CHNH2* fragmentation step giving NH2* + CH* on an Ru(0001) slab; harmonic transition-state theory on optB88-vdW//rev-vdW-DF2 (remark: the same calculation in rev-vdW-DF2 missed its lab check on barriers); log10 of the forward rate constant in s⁻¹ (200 °C) 5.2; log10 of the forward rate constant in s⁻¹ (300 °C) 6.7; log10 of the forward rate constant in s⁻¹ (400 °C) 7.8; log10 of the backward rate constant in s⁻¹ (300 °C, per site at unit coverages) -0.8
the reaction CHCO* → CHC* + O* on Mo(321); harmonic transition-state theory on r2SCAN+rVV10//rev-vdW-DF2 (remark: the same calculation in rev-vdW-DF2 missed its lab check on barriers); log10 of the forward rate constant in s⁻¹ (200 °C) 9.9; log10 of the forward rate constant in s⁻¹ (300 °C) 10.5; log10 of the forward rate constant in s⁻¹ (400 °C) 10.9; log10 of the backward rate constant in s⁻¹ (300 °C, per site at unit coverages) -6.0
Rh(acac)3* → Rh(acac)2* + acac* on O-precovered Rh(111) (5.1 O/nm²), 1.57 nm² cell, acac: acetylacetonate; harmonic transition-state theory on rev-vdW-DF2 (remark: this method missed its lab check on clean surfaces' barriers; DFT didn't follow the whole path; may be too fast, as any rise to the separated fragments isn't counted); log10 of the forward rate constant in s⁻¹ (200 °C) 2.3; log10 of the forward rate constant in s⁻¹ (300 °C) 4.4; log10 of the forward rate constant in s⁻¹ (400 °C) 5.9
splitting of adsorbed H2 into 2 hydrogen adatoms on the (111) surface of iridium precovered with 1.2 ethylcyclopentadienyl ligands per square nanometer, in-plane cell area 1.61 nm²; harmonic transition-state theory on optB88-vdW//rev-vdW-DF2 (remark: the same calculation in rev-vdW-DF2 missed its lab check on clean surfaces' barriers; the saddle is mainly another motion than the bond's breaking); log10 of the forward rate constant in s⁻¹ (200 °C) 10.6; log10 of the forward rate constant in s⁻¹ (300 °C) 10.9; log10 of the forward rate constant in s⁻¹ (400 °C) 11.1; log10 of the backward rate constant in s⁻¹ (300 °C, per site at unit coverages) 8.9; log10 of the reaction probability per collision from the gas (300 °C, if the layer doesn't block it) -1.0